Formula  Symmetry  Method  Shear modulus of elasticity [GPa]  Modulus of elasticity [GPa]  Poisson's coefficient ν  Density [g/cc]  Bulk modulus B [GPa]  Universal elastic anisotropy index  experiment
Y3Cu4Ge2  P-62m  r2SCAN  49.3  126  0.28  6.72  94.9  0.58  -
C13H9F2NO  P-1  r2SCAN+rVV10  8.5  21.7  0.28  1.63  14.8  2.4  -
cubic Zr4Ru7As6  Im-3m, cubic  r2SCAN  94.8  246  0.30  9.39  205  0.01  -
ZnGaAlTe3Se  P1  r2SCAN+rVV10  23.5  58.7  0.25  5.17  38.8  0.91  -
Zr2Co2Sn  P4/mbm  r2SCAN  72.4  183  0.27  7.99  131  0.20  -
trigonal La2Ga6Al  P-3m1, trigonal  r2SCAN  47.2  117  0.24  6.50  73.3  0.32  -
tetragonal Ba2In2O5  I-42m, tetragonal  r2SCAN  33.9  91.1  0.34  6.20  97.4  0.59  -
rhombohedral PdPt3Se8  R-3m, rhombohedral  r2SCAN+rVV10  20.5  52.7  0.28  8.12  29.0  5.5  -
orthorhombic Hf2B3  Cmcm, orthorhombic  r2SCAN  214  490  0.15  11.7  231  0.13  -
monoclinic Bi2ScCrO6  P21/c, monoclinic  r2SCAN+U  79.9  208  0.30  8.22  178  0.12  -
orthorhombic Sc6Mg5Sn  Cmmm, orthorhombic  r2SCAN  31.5  79.6  0.26  3.09  56.3  5.2  -
rhombohedral Ti8C3ON4  R-3m, rhombohedral  r2SCAN  196  476  0.21  5.23  275  0.02  -
monoclinic SnGe2S6  C2/c, monoclinic  r2SCAN+rVV10  15.9  39.6  0.24  3.46  25.0  2.0  -
trigonal Ac3NpP2N8  P-3m1, trigonal  r2SCAN  40.5  112  0.38  8.82  152  5.0  -
huttonite (ThSiO4)  -  r2SCAN  71.5  187  0.31  7.21  163  0.44  density = 7.1 g/cm³ (huttonite (monazite group), natural mineral)
tetragonal SrYAg2  P4/mmm, tetragonal  r2SCAN  18.8  49.5  0.32  6.12  45.3  0.25  -
tetragonal Ti3WRh2  P4/mmm, tetragonal  r2SCAN  69.9  188  0.35  9.77  204  0.41  -
monoclinic Hf2ZrNi2Rh2As4  Pm, monoclinic  r2SCAN  62.6  165  0.32  9.74  153  0.21  -
cubic Mg6ZrO8  Fm-3m, cubic  r2SCAN  97.7  237  0.21  3.84  137  0.43  -
orthorhombic MnFeAl2  Pmmm, orthorhombic  r2SCAN  79.7  194  0.22  5.16  115  1.1  -
CoSeO3·2H2O  P21/c  r2SCAN+U  25.3  65.2  0.29  3.44  49.4  0.83  density = 3.37 g/cm³ (cobaltomenite, measured specific gravity)
La5Si2Bi  I4/mcm  r2SCAN  23.2  60.4  0.30  6.44  48.5  0.38  -
tetragonal YGeS  I4/mmm, tetragonal  r2SCAN  56.2  139  0.23  5.11  85.6  0.56  -
LaRhPd  Imma  r2SCAN  34.8  96.0  0.38  10  131  0.82  -